Simulation summary

Within r²SCAN+U+rVV10, CuFe2Cl6 (space group Cc) is found to have an energy above hull (E_hull) of 100 meV per atom and a density ρ of 3.00 g/cm^3. CuS2Cl (space group P21/c) was studied in r²SCAN+rVV10, where its principal component of the electric field gradient at the copper site equals 5.57 ×10²¹ V/m², its Cu-site field-gradient asymmetry parameter equals 0.48, its abs(C_Q) for Cu equals 29.6 MHz, its position of the highest-frequency peak in the copper NQR spectrum equals 15.4 MHz, its principal component of the electric field gradient at the chlorine site equals -8.30 ×10²¹ V/m² and its Cl-site field-gradient asymmetry parameter equals 0.77. Cu(HSO4)2 (space group P21/c) was studied in r²SCAN shifted to the HSE06 gap, where its threshold energy for direct absorption of 1 per micrometer equals 4.24 eV, its calculated onset energy in excess of the band gap E_g equals 0.10 eV, its threshold energy for direct absorption of 10 per micrometer equals 4.31 eV, its α_direct at λ = 589 nm equals 0.00 per μm and its ideal PCE at 0.5 μm absorber thickness (direct transitions only) equals 0.0 %. Within r²SCAN, Sr2Mg (space group P4/mmm) is found to have a Bader volume averaged over Sr sites of 37.4 Å³ and a Bader volume averaged over Mg sites of 55.7 Å³. Within r²SCAN, Y2Ni4RhAs3 (space group P-4m2) is found to have a density ρ of 7.87 g/cm^3. CuScSnS3 (space group P21/m) was studied in r²SCAN, where its ΔE(VB1–VB2) equals 0.13 eV. TaNb6Ga (space group Pm-3) was studied in r²SCAN, where its optical dielectric constant (real part, 633 nm) equals -5.1 and its ε″(633 nm) equals 28. Tl8HgO4 (space group C2/m) was studied in r²SCAN+rVV10, where its Bader volume averaged over Tl sites equals 30.2 Å³, its Bader volume averaged over Hg sites equals 38.0 Å³ and its Bader volume averaged over O sites equals 13.0 Å³. Within r²SCAN, Nb7Fe3B8 (space group P6/mmm) is found to have a B_0 of 257 GPa. Ir3In2Sn2 (space group C2/m) was studied in r²SCAN, where its volume per atom equals 20.1 Å3/atom. Zr2Zn2In (space group Cmmm) was studied in r²SCAN, where its n(In 5p) per atom summed over filled states equals 2.7 and its normalized first moment of the occupied In 5p projected density of states about E_F equals -2.51 eV. Sr4Fe3IrSi4 (space group Pm) was studied in r²SCAN+rVV10, where its shortest Fe–Si distance equals 2.36 Å, its shortest Ir–Si distance equals 2.37 Å and its shortest Sr–Si distance equals 3.15 Å.